{"formula": "Lu₃Ni₂Ge₃", "sg": "Cmcm, No. 63", "xc": "r²SCAN", "principal EFG component V_zz at the Ni site [×10²¹ V/m²]": 2.85, "(V_xx − V_yy)/V_zz at the Ni site": 0.78, "magnitude of the Ni quadrupole coupling constant [MHz]": 11.2, "position of the highest-frequency peak in the nickel NQR spectrum [MHz]": 6.14}
{"formula": "inverse spinel Mg₂SnO₄", "sg": "Imma, No. 74", "xc": "r²SCAN", "principal EFG component V_zz at the Sn site [×10²¹ V/m²]": -11.3, "(V_xx − V_yy)/V_zz at the Sn site": 0.49}